Computed values

compound & case & theory & remark & highest potential energy of any trajectory frame, referenced to the ideal crystal [eV] \\
\hline
Si₃N₄ & primary knock-on silicon atom, β-Si₃N₄ crystal structure, CN = 4 (N), 182-atom box at 0 K, [-0.23 -0.31 0.54 1] recoil, 41° from a direct hit on a bonded neighbour, N atom 3.8 Å downrange at a lateral offset of 0.8 Å, single run with E_PKA = 56.3 eV & RPBE on r2SCAN geometries & not checked against measurements & 39.56 \\